near-interface arsenic vacancy at the Al2O3/In0.5Ga0.5As(001) interface with cation termination, site bound to 2 Ga and 2 In in In0.5Ga0.5As, 7.9 Å from interface 2, where its lower cation-terminated (001) face meets Al2O3 by HISS (remark: one site in one model; one charge is only metastable; includes a wider rearrangement of the stack; the same calculation in HSE06 missed its lab check) => thermodynamic charge-state transition energy (-1/-2) from the valence band top of In0.5Ga0.5As 1.37 eV